Computed values

We ran LDA on GeSiSn (space group Pmna) (2/2 superlattice) and found that its density of states within about 0.4 eV of the Fermi energy is 0.128 states/eV per atom.

We ran PBEsol on C2Ru6ScZr (space group P4/mmm) (1/1 superlattice) (remark: doubtful: it includes the strain energy of another functional's geometry) and found that its ΔHf is -0.3 eV/atom.

We ran PBE on Fe4PdRu (space group Cmmm) (1/1 superlattice) and found that its density is 9.197 g/cm^3, its nearest-neighbor distance averaged over all atoms is 2.472 Å, its cell parameter a is 2.930 Å, its b-axis length is 4.285 Å, its lattice parameter c is 12.39 Å and its mean Ru–neighbor distance (14 nearest neighbors) is 2.746 Å.

We ran rev-vdW-DF2 on S2Se2TaW (space group P-6m2) (2/2 superlattice) (remark: doubtful) and found that its density of states within about 0.4 eV of the Fermi energy is 0.388 states/eV per atom.

When a freestanding sheet of ordered In0.5Ga0.5Te is calculated with PBEsol+D3, the ΔHf is -0.2 eV/atom.

When wurtzite aluminium arsenide is calculated with HSE06, the theoretical band gap is 2.4 eV. In experiments on AlAs (F-43m), the band gap is 2.16 eV (approximate).

We ran PBEsol on C2Cs2Pt (space group P-3m1) and found that its ΔHf is -0.1 eV/atom.

When a sheet of SnSiCS is calculated with LAK (remark: doubtful), the CBM depth below vacuum is 3.3 eV.

When ordered In0.5Ga0.5As0.5P0.5 (space group P-4m2) (2/2 superlattice) is calculated with PBE, the average volume per atom is 25 Å³ per atom.

We ran PBEsol on tetragonal rutile vanadium(IV) oxide and found that its magnetic moment is 0.3 μB per atom.

When lanthanum digermanide (space group P6/mmm) is calculated with r2SCAN (remark: doubtful: it includes the strain energy of another functional's geometry), the ΔHf is -0.7 eV/atom.

We ran PBEsol on SnPbGeSi (space group Pmm2) (1 + 1 superlattice) and found that its density is 6.110 g/cm^3, its nearest-neighbor distance averaged over all atoms is 2.640 Å, its cell parameter a is 4.336 Å, its b-axis length is 4.344 Å, its lattice parameter c is 6.156 Å and its mean Sn–neighbor distance (4 nearest neighbors) is 2.635 Å.

We ran PBEsol on KAgTa2O6 (space group P4/mmm) (1 + 1 superlattice) (remark: doubtful) and found that its directional harmonic mean hole mass ⟨1/mh*⟩⁻¹ is 1.624 mₑ.

We ran PBEsol on Ge3PbSi2 (space group Imm2) and found that its ΔHf is 0.1 eV/atom.

We ran AM05 on ordered Ta0.5Nb0.5O2F (space group P4/mmm) (1/1 superlattice) (remark: doubtful) and found that its directional harmonic mean hole mass ⟨1/mh*⟩⁻¹ is 1.756 mₑ.

We ran PBEsol on AgAu2NaO2 (space group Cmme) (2/2 superlattice) and found that its directional harmonic mean hole mass ⟨1/mh*⟩⁻¹ is 0.437 mₑ.

When a sheet of ScGe2SbS5 (two layers, parallel, S over Sc) is calculated with r²SCAN+SOC (remark: doubtful), the workfunction is 6.5 eV.

We ran PBE on CdMgPbTe4Zn (space group Cm) (1/1 superlattice) and found that its ΔHf is -0.5 eV/atom.

We ran PBE on Ni3SSe (space group R3) (1/1 superlattice) (remark: doubtful: it includes the strain energy of another functional's geometry) and found that its ΔHf is -0.3 eV/atom.

When a freestanding sheet of moly disulfide (2L, θ = 180°, S atop S) is calculated with r²SCAN+rVV10, the CBM depth below vacuum is 4.2 eV.

We ran MACE-MPA-0 (machine-learned potential) on ordered Mg0.5Zn0.5Sn0.5Si0.5O3 (space group R3) (1/1 superlattice) and found that its average volume per atom is 10 Å³ per atom.

We ran PBE on AlCTi2 MAX phase and found that its average volume per atom is 14 Å³ per atom.

When RbLaHfZrO6 (space group Amm2) (2 + 2 superlattice) is calculated with PBE, the average volume per atom is 14 Å³ per atom.

We ran PBE on ordered Hf0.5Ti0.5TaN2 (space group Pmm2) (1/1 superlattice) and found that its average volume per atom is 11 Å³ per atom.